* Ag2CdGeSSe3 in Aem2: DFT (PBEsol) ΔE relative to the Cm configuration 0.729 meV/atom